Q: What does r²SCAN+rVV10 give for one NH3 molecule in Si36O75H6 model of amorphous SiO2 with a 1:6 OH-to-Si ratio (remark: not checked against measurements; the glass is a bond-switching model)?
A: The solution energy E_sol at the lowest-energy site (gas-phase reference, negative = bound, median over 5 simulation cells) is -0.84 eV and the energy of solution from the free gas into the most stable site, zero-point energy included (negative if bound, median of 5 simulation cells) is -0.75 eV.

Task: estimate the r²SCAN+rVV10 result for one He atom in organosilicate glass (SiCOH) with CH3/Si = 1/3 (Si30C10O55H30 model) (remark: not checked against measurements; the glass is a bond-switching model).
Answer: solution energy E_sol at the lowest-energy site (gas-phase reference, negative = bound, median over 5 simulation cells) -0.03 eV and energy of solution from the free gas into the most stable site, zero-point energy included (negative if bound, median of 5 simulation cells) -0.02 eV